Simulation summary

| crystal | system | functional | remark | H binding energy, positive when bound, referenced to 3 separate H_i 4.7 Å into a-InGaZnO₄, E_F at the VBM of a-InGaZnO₄ [eV] |
|---|---|---|---|---|
| a Ga vacancy with added 3 H near the interface of amorphous Al2O3 on amorphous InGaZnO4 | 0.4 Å into the amorphous InGaZnO4 from interface 1 | HSE06 | one site in one model; the defect moves or rebonds away from this site; includes a wider rearrangement of the stack; not checked against measurements | -2.24 |